## Cs₂S₃ (#36)
PBE+D3 results
electron effective mass m*: 0.69 m0

## Pb₂HfTiO₆ (#44)
B3LYP results
calculated min. direct gap: 4.549 eV

## VO₂ (#225)
SevenNet-l3i5 (machine-learned potential) results
relative energy vs. the I4/mmm polymorph: 132.4 meV/atom

## HfZrSi₂O₈ (#6)
PBE results
calculated E_gap: 2.52 eV

## ScBN₂ (#160)
PET-MAD-S 1.6 (machine-learned potential) results
enthalpy of formation: -0.81 eV/atom

## ZrNbCSi (R3m)
PBE results
density of states within about 0.2 eV of the Fermi energy: 0.710 states/eV per atom
average Fermi velocity: 3.392 10⁵ m/s

## InGaAl₂N₄ (#82), +1.2% uniaxial deformation along [100]
r²SCAN+D3(BJ)-ATM results
remark: without LO-TO splitting
highest optical phonon frequency at Γ: 723 cm-1

## BaCaSn₂O₆ (#225)
MACE-MPA-0 (machine-learned potential) results
longitudinal sound velocity vl (polycrystalline): 6.525 km/s
polycrystalline transverse sound velocity: 3.761 km/s
θD from the mean sound velocity: 515.0 K